## Hf₄GaGeB₂ (P6̄m2)
r²SCAN results
K_0: 124 GPa

## barium monogermanide (BaGe) (P1̄)
PBEsol results
K_0: 31 GPa

## NaHgSe (C2/m)
MACE-MPA-0 (machine-learned potential) results
remark: doubtful: it relaxed to a cell whose proportions differ from the given one's by over 8%
K_0: 8 GPa

## Ni₂AgCuIn₂ (P3m1)
MACE-MPA-0 (machine-learned potential) results
K_0: 111 GPa

## platinum (Pt)
PBEsol results
remark: doubtful
K_0: 290 GPa
experiment: bulk modulus 278.3 GPa (fcc)

## Po₃Bi₂ (R3̄m)
PET-MAD-S 1.6+D3(BJ) (machine-learned potential) results
K_0: 39 GPa

## TiV2AlC2 (P63/mmc)
HSE06 results
K_0: 212 GPa

## Zn₂In₂N₂SO (Pm)
SevenNet-l3i5 (machine-learned potential) results
K_0: 97 GPa

## MnGa2PO8 (Cmmm)
PBEsol results
K_0: 211 GPa

## Ba6ZrO8 (Fm-3m)
WC results
K_0: 84 GPa

## YbRuS₃ (Pnma)
PBEsol results
K_0: 100 GPa

## C2H8Cl2N4Se2Zn (P-1)
MACE-MPA-0+D3(BJ) (machine-learned potential) results
K_0: 14 GPa

## C₁₄H₁₂Ag₂F₆N₄S₄ (P1̄)
rVV10 results
K_0: 14 GPa

## Cs2InBr5 (P4/mmm)
LDA results
K_0: 16 GPa

## W2Ru (P-3m1)
MACE-MPA-0 (machine-learned potential) results
K_0: 294 GPa

## CsMnFeO6 (P-31c)
PET-OMat-S (machine-learned potential) results
remark: not the ground state
K_0: 41 GPa

## Y₂HgAl (P4/mmm), on the lattice of Y2ZnAl
PET-OMat-S (machine-learned potential) results
K_0: 81 GPa

## Co₂Ga₂Se₅ (P3̄m1)
r²SCAN+rVV10 results
K_0: 46 GPa

## Zr₂Mn₆B (Fm3̄m)
SevenNet-0 (machine-learned potential) results
K_0: 163 GPa

## Ti₂In₃ (P4/m)
PBEsol results
K_0: 99 GPa

## WC₂ (R3̄m)
PBEsol results
K_0: 403 GPa

## BiAs7O12 (P1)
SevenNet-l3i5+D3(BJ) (machine-learned potential) results
K_0: 16 GPa

## C₈H₁₂O₄ (P1̄)
rVV10 results
K_0: 20 GPa

## MgCdTe₂ (P4/mmm)
r²SCAN results
K_0: 52 GPa

## Ba₂Bi₂S₇ (Imma)
MACE-MPA-0 (machine-learned potential) results
K_0: 48 GPa

## FeRhPd₂ (P4/mmm)
r²SCAN results
K_0: 202 GPa

## Mg₂Ni (Fm3̄m)
PBEsol results
K_0: 57 GPa

## Mg₂TaSe₃ (P3̄m1)
SevenNet-0 (machine-learned potential) results
K_0: 105 GPa

## MoTa₂Se₄ (C2/m)
PET-OMat-S (machine-learned potential) results
K_0: 98 GPa

## RaBi₂O₆ (P3̄1m)
PET-MAD-S 1.6 (machine-learned potential) results
K_0: 69 GPa

## LaPtAuCd₂ (P4/nmm)
PET-MAD-S 1.6 (machine-learned potential) results
K_0: 83 GPa

## COTe (R3m)
PBEsol+D3(BJ) results
K_0: 9 GPa